First-principles data

| crystal | space group | case | method | result |
|---|---|---|---|---|
| GeC3 | Imm2 | (100) surface, 4.2 Å film | DFT (PBEsol) | average DOS within approximately ±0.2 eV of the Fermi level 0.203 states/eV per atom |
| orthorhombic Mo2AsP(100) surface | No. 31 | t_film = 9.9 Å | DFT-LDA | average DOS within approximately ±0.2 eV of the Fermi level 0.660 states/eV per atom |
| orthorhombic CoNiGeSi(010) surface | No. 31 | t_film = 15.8 Å | DFT (PBEsol) | average DOS within approximately ±0.2 eV of the Fermi level 0.647 states/eV per atom |
| hexagonal HfMoN2(11-20) surface | No. 187 | t_film = 7.4 Å | DFT-LDA | average DOS within approximately ±0.2 eV of the Fermi level 0.566 states/eV per atom |
| orthorhombic W3Mo2 | No. 69 | - | DFT-LDA | average DOS within approximately ±0.2 eV of the Fermi level 0.517 states/eV per atom |
| trigonal AgCuAl3 | No. 156 | - | DFT (PBEsol) | average DOS within approximately ±0.2 eV of the Fermi level 0.288 states/eV per atom; G_VRH 29.09 GPa; Young's modulus E in the Hill approximation 79.61 GPa; c11 158.6 GPa; c12 88.03 GPa; c13 56.89 GPa |
| orthorhombic W3Mo(010) surface | No. 65 | t_film = 8.9 Å | WC | average DOS within approximately ±0.2 eV of the Fermi level 0.688 states/eV per atom |
| monoclinic PdPt2Co3O6(010) surface | No. 12 | t_film = 4.2 Å | DFT-LDA | average DOS within approximately ±0.2 eV of the Fermi level 1.013 states/eV per atom; spin polarization around the Fermi energy -37.38 %; maximum local spin moment 1.475 μ_B |